First-principles data

Crystal, Symmetry, Theory, Mo4S3Se2Te3–Nb4S3Se2Te3 mixing energy (Pm endmembers as reference) [meV atom⁻¹]
NbMo3S3Se2Te3, Pm, rev-vdW-DF2, 15.62